First-principles data

cubic Y<sub>2</sub>O<sub>3</sub> (No. 206), pair made of N replacing O and Si replacing Y
functional: hybrid DFT (HSE06)
remark: N_O–Si_Y(+5) has rearranged away from the named sites; N_O–Si_Y(+5) may not be converged; shallow levels aren't counted
maximum stable charge: 5 e

α-quartz GeO<sub>2</sub>, pair made of Si replacing Ge and Y replacing Ge
functional: hybrid DFT (HSE06)
remark: Si_Ge–Y_Ge can rearrange into a lower defect; the host may rearrange around Si_Ge–Y_Ge(+2); shallow levels aren't counted
maximum stable charge: 2 e

wurtzite GaN (P63mc), As on N's site next to In on Ga's site
functional: hybrid DFT (HSE06)
remark: shallow levels aren't counted
maximum stable charge: 1 e
lowest charge at which the defect is stable: 0 e

monoclinic ZrO<sub>2</sub>, pair made of Hf replacing Zr and La replacing Zr
functional: hybrid DFT (HSE06)
remark: shallow levels aren't counted
maximum stable charge: 2 e
lowest charge at which the defect is stable: -1 e

InP, indium–phosphorus divacancy
functional: hybrid DFT (HSE06)
remark: shallow levels aren't counted
maximum stable charge: 1 e
lowest charge at which the defect is stable: -2 e

monoclinic HfO<sub>2</sub>, pair made of Ca replacing Hf and Ti replacing Hf
functional: hybrid DFT (HSE06)
remark: the host may rearrange around Ca_Hf–Ti_Hf(+2); shallow levels aren't counted
maximum stable charge: 2 e

bixbyite In<sub>2</sub>O<sub>3</sub> (No. 206), pair made of Al replacing In and Ga replacing In
functional: hybrid DFT (HSE06)
remark: shallow levels aren't counted
maximum stable charge: 1 e
lowest charge at which the defect is stable: 0 e

zinc-blende Si<sub>0.5</sub>Ge<sub>0.5</sub>, pair made of Sb replacing Si and a Ge vacancy, modeled as an ordered alloy
functional: hybrid DFT (HSE06)
remark: Sb_Si–v_Ge(0) can rearrange into a lower defect; Sb_Si–v_Ge can rearrange into a lower defect; shallow levels aren't counted
maximum stable charge: 0 e

corundum (Al<sub>2</sub>O<sub>3</sub>), pair made of F replacing O and Zr replacing Al
functional: hybrid DFT (HSE06)
remark: shallow levels aren't counted
maximum stable charge: 2 e

MgO, pair made of Li replacing Mg and Ti replacing Mg
functional: hybrid DFT (HSE06)
remark: shallow levels aren't counted
maximum stable charge: 1 e
lowest charge at which the defect is stable: -1 e

cubic diamond (C), Be-vacancy complex
functional: hybrid DFT (HSE06)
remark: shallow levels aren't counted
maximum stable charge: 1 e

wurtzite AlN (P63mc), B on Al's site next to a vacancy of N
functional: hybrid DFT (HSE06)
remark: B_Al–v_N can rearrange into a lower defect; shallow levels aren't counted
maximum stable charge: 3 e